According to PBEsol, monoclinic HfO₂ (-3% uniaxial deformation along [001], cell otherwise fixed) has a uniaxial normal stress (compression negative) of -7.345 GPa.
According to PBEsol, In5GaSb6 in Pm (+2.4% uniaxial strain along [010], other dimensions held) has a uniaxial normal stress (compression negative) of 1.733 GPa.
According to r2SCAN, Ba2 Cu3 O7 Y1 in Pmmm (+3% uniaxial deformation along [100], cell otherwise fixed) has a uniaxial normal stress (compression negative) of 6.217 GPa.
At the PBEsol level, Co3 Cu1 Ni1 in R3m ([0001] axis strained uniaxially by -0.8%) (remark: doubtful) shows a uniaxial normal stress (compression negative) of -2.899 GPa.
According to PBE, Al2 Cu1 Ti1 in Imm2 ([010] axis strained uniaxially by +3%) (remark: doubtful) has a uniaxial normal stress (compression negative) of 5.136 GPa.
At the PBE level, Ag3 Cu9 Sn4 in Pm ([001] axis strained uniaxially by +3%) shows a uniaxial normal stress (compression negative) of 1.764 GPa.
According to PBEsol, Mn3 O1 Pt1 in P4̄m2 ([110] axis strained uniaxially by +0.8%) has a uniaxial normal stress (compression negative) of 1.569 GPa.
According to PBEsol, 2H delafossite CuAlO₂ ([0001] axis strained uniaxially by -1.5%) (remark: doubtful) has a uniaxial normal stress (compression negative) of -8.071 GPa.
According to PBE, ordered Si₀.₅Ge₂.₅N₄ in Pm ([010] axis strained uniaxially by +2.4%) has a uniaxial normal stress (compression negative) of 8.399 GPa.
At the PBEsol level, alpha-Ge₃N₄ ([11̄00] axis strained uniaxially by -2.25%) shows a uniaxial normal stress (compression negative) of -5.236 GPa.